{"compound": "ε-TaN", "space_group": "P-62m, hexagonal", "method": "GGA-PBE", "formation energy per atom [eV per atom]": -1.18, "lab value": "TaN (hexagonal): formation enthalpy = -251 kJ/mol (298 K)"}
{"compound": "TiSi4C5", "space_group": "R3m, rhombohedral", "system": "neutral V_C center (site 4 of 5), 40-atom cell", "method": "r²SCAN", "avg. 1NN radial relaxation around the defect (+ outward, − inward) [angstrom]": -0.081, "maximum atomic displacement in the host lattice [angstrom]": 0.093}
{"compound": "Al3P2As", "space_group": "P3m1", "system": "(11-20) surface, 9.8 Å film", "method": "HSE", "calculated minimum direct band gap [eV]": 1.716}
{"compound": "ordered Ge0.5Si0.5O2(001) surface", "space_group": "P-42_1m, tetragonal", "system": "11.2 Å film", "method": "revPBE", "electron affinity (EA) [eV]": 5.24}
{"compound": "GeCSi6(010) surface", "space_group": "Cm, monoclinic", "system": "3.7 Å film", "method": "r²SCAN", "calculated E_g [eV]": 0.82}
{"compound": "InGaZnO4", "space_group": "R3m, rhombohedral", "method": "HSE", "calculated largest energy gap near the Fermi level [eV]": 2.795, "calculated electronic gap between occupied and empty levels [eV]": 2.795, "lab value": "InGaZnO4 (phase not stated): band gap = 3.4 eV"}
{"compound": "CaCdBr4", "space_group": "P2/m, monoclinic", "system": "sheet, 1 layer", "method": "DFT-LDA", "energy of cleavage [J m⁻²]": 0.14}
{"compound": "InGa4AlP6", "space_group": "R3, rhombohedral", "system": "Pb_Ga center (site 1 of 2), 1 in 8", "method": "GGA-PBEsol", "remark": "doubtful", "net magnetic moment of the simulation cell (spin only) [μB]": 0.248, "max. atomic spin moment m_s [μB]": 0.029}